First-principles data

[r²SCAN on r²SCAN+rVV10 geometries] dehydrated amorphous SiO2 with strained, exposed Si sites and 1.4 free OH/nm², reacted TaCl5 (inserted into a surface Si-O bond), areal coverage of 0.69 per square nanometer (remark: one small patch, and a learned potential made the glass; the surface is metastable, as it has a lower form; other products may be lower): shift of the vacuum level by the adsorbate (relative to the adsorbate-free surface) = 0.48 eV
[r²SCAN on r²SCAN+rVV10 geometries] Si(100)-(2×1), with one OH and one H on each dimer, and every OH on the same side of the row, reacted XeF2 (split into Xe (with no bond to the surface) and 2 × F (on Si)), coverage 0.85 per nm² (remark: other products may be lower): shift of the vacuum level by the adsorbate (relative to the adsorbate-free surface) = 0.53 eV
[r²SCAN on r²SCAN+rVV10 geometries] hydroxylated α-Al2O3(0001), with 15.3 bridging OH per nm², adsorbed product of the step O-SiMe3* + Al2Me6 → O-Al2Me5* + SiMe4 (earlier: SiMe3(NMe2) binds at O-H and loses NMe2 as HNMe2), coverage 0.73 per nm² (remark: the product may have lower forms): shift of the vacuum level by the adsorbate (relative to the adsorbate-free surface) = 0.87 eV